| Crystal | Symmetry | Method | E_f [eV atom⁻¹] |
|---|---|---|---|
| tetragonal Hg₂Be₂S₃Te | P4mm, No. 99 | r2SCAN | -0.23 |